Within GGA-PBE, a 2D sheet of Hf2PtS5Se (in-plane uniaxial ε = +2%, ⊥ shortest lattice translation) is found to have a strain-induced change in total energy of 2.212 meV per atom and an in-plane uniaxial stress (+ tensile, − compressive) of 1.012 N/m.
Within GGA-PBEsol, zinc-blende HgSe ((111) biaxial strain, ε = +1.2%) is found to have a strain-induced change in total energy of 1.878 meV per atom and an avg. in-plane stress (+ = tension) of 0.991 GPa.
Mo4SSeTe6 [P3m1] (-0.8% biaxial strain in the (0001) plane) was studied in r²SCAN+rVV10, where its strain-induced change in total energy equals 1.806 meV per atom and its avg. in-plane stress (+ = tension) equals -1.421 GPa.
the cadmium zinc sulfide CdZnS2 [P3m1] ((0001) biaxial strain, ε = +1.2%) was studied in GGA-PBE, where its strain-induced change in total energy equals 1.933 meV per atom and its avg. in-plane stress (+ = tension) equals 1.234 GPa.
Nb2W2S7Se [Pm] (-1.2% uniaxial strain along [100]) was studied in PBE+D3(BJ), where its strain-induced change in total energy equals 1.579 meV per atom and its tension-positive uniaxial stress equals -2.232 GPa.
In2GaAs2Sb [Imm2] ((001) biaxial strain, ε = +0.75%) was studied in MACE-MPA-0 (machine-learned potential), where its strain-induced change in total energy equals 0.563 meV per atom and its avg. in-plane stress (+ = tension) equals 0.401 GPa.
B1 KF (+1.5% axial strain along [111] at fixed cross-section) was studied in CHGNet 0.3.0 (machine-learned potential), where its strain-induced change in total energy equals 0.466 meV per atom and its tension-positive uniaxial stress equals 0.499 GPa.
the indium gallium telluride InGaTe2 [I4/mcm] (ε_[001] = +2.4%, uniaxial) was studied in GGA-PBEsol, where its strain-induced change in total energy equals 2.992 meV per atom and its tension-positive uniaxial stress equals 1.254 GPa.